Zr2Ru (I4/mmm) by r²SCAN -> interband ε_2 at 3 eV 22, interband ε_2 at 5 eV 11